Simulation summary

When one impact of a neutral 25 eV He atom on pristine tungsten (100) surface (normal impact, in-plane distance from the aim point 1.08 Å for outermost-layer W and 1.44 Å for W at depth 1.5 Å, sample at 0 K, depths referenced to the topmost host atom, negative outward) is calculated with r2SCAN molecular dynamics (remark: one trajectory, not a mean), the projectile d_NN (t = 39.8 fs) is 3.81 angstrom. We ran r2SCAN molecular dynamics on one impact of a neutral 14.3 eV Xe atom on pristine platinum (111) surface (incident angle 45° (0° = normal), undeflected path 1.72 Å from one Pt and 1.99 Å from a second, both in the top layer, sample at 0 K, depths referenced to the topmost host atom, negative outward) (remark: one trajectory, not a mean) and found that its projectile d_NN (t = 1.3 fs) is 4.44 angstrom, its projectile d_NN (t = 16.5 fs) is 4.08 angstrom, its projectile d_NN (t = 30.6 fs) is 3.57 angstrom, its projectile d_NN (t = 44.8 fs) is 3.02 angstrom, its projectile d_NN (t = 59 fs) is 2.51 angstrom and its projectile d_NN (t = 73.9 fs) is 2.15 angstrom.